{"formula": "Fe3Ga", "case": "(111) film, about 8 Å thick", "xc": "r2SCAN+rVV10", "magnetic moment per atom [μB per atom]": 1.93}
{"formula": "VF4", "sg": "P2_1/c, no. 14", "xc": "r2SCAN+D3(BJ)", "magnetic moment per atom [μB per atom]": 0.20}